Simulation summary

We ran AM05 on orthorhombic GaSiTi2Zn2Zr2 (C222) (remark: doubtful: it includes the strain energy of another functional's geometry) and found that its mixing energy relative to ZrTiZnGa and ZrTiZnSi in the I-4m2 structure is -3.889 meV atom⁻¹.